Calculations on V12Fe3Ni [#47] with r2SCAN yield a main component V_zz of the EFG tensor at Ni of -0.45 ×10²¹ V/m², a Ni-site field-gradient asymmetry parameter of 0.54, a Ni quadrupolar coupling magnitude of 1.75 MHz and a maximum nickel nuclear quadrupole resonance (NQR) frequency of 0.917 MHz. With r2SCAN, we obtain for Mg2Rh2IrZn5 [#127] a main component V_zz of the EFG tensor at Mg of -3.53 ×10²¹ V/m², a Mg-site field-gradient asymmetry parameter of 0.89, a Mg quadrupolar coupling magnitude of 17.0 MHz, a maximum magnesium nuclear quadrupole resonance (NQR) frequency of 4.57 MHz, a main component V_zz of the EFG tensor at Rh of -4.29 ×10²¹ V/m² and a Rh-site field-gradient asymmetry parameter of 0.65. With r2SCAN, we obtain for Mg4ZrNb3N8 [#166] a main component V_zz of the EFG tensor at Zr of -1.07 ×10²¹ V/m², a Zr-site field-gradient asymmetry parameter of 0.00, a Zr quadrupolar coupling magnitude of 4.55 MHz, a maximum zirconium nuclear quadrupole resonance (NQR) frequency of 1.37 MHz, a main component V_zz of the EFG tensor at Nb of -2.94 ×10²¹ V/m² and a Nb-site field-gradient asymmetry parameter of 0.59. Calculations on C8H12CuN6O6 [#2] with r2SCAN+rVV10 yield a main component V_zz of the EFG tensor at Cu of -9.34 ×10²¹ V/m², a Cu-site field-gradient asymmetry parameter of 0.54, a Cu quadrupolar coupling magnitude of 49.7 MHz and a maximum copper nuclear quadrupole resonance (NQR) frequency of 26.0 MHz. With r2SCAN+rVV10, we obtain for Fr4P2S6 [#12] a main component V_zz of the EFG tensor at P of -0.39 ×10²¹ V/m² and a P-site field-gradient asymmetry parameter of 0.67. With r2SCAN, we obtain for Ba2EuNbO6 [#15] a main component V_zz of the EFG tensor at Ba of -3.89 ×10²¹ V/m², a Ba-site field-gradient asymmetry parameter of 0.68, a Ba quadrupolar coupling magnitude of 22.2 MHz, a maximum barium nuclear quadrupole resonance (NQR) frequency of 11.9 MHz, a main component V_zz of the EFG tensor at Nb of 0.37 ×10²¹ V/m² and a Nb-site field-gradient asymmetry parameter of 0.79. With r2SCAN+rVV10, we obtain for LiTl3U2S6 [C2/m] a main component V_zz of the EFG tensor at Li of -0.03 ×10²¹ V/m². Calculations on SmSbTe [#129] with r2SCAN+rVV10 yield a main component V_zz of the EFG tensor at Sb of -43.9 ×10²¹ V/m², a Sb-site field-gradient asymmetry parameter of 0.00, a Sb quadrupolar coupling magnitude of 576 MHz and a maximum antimony nuclear quadrupole resonance (NQR) frequency of 173 MHz.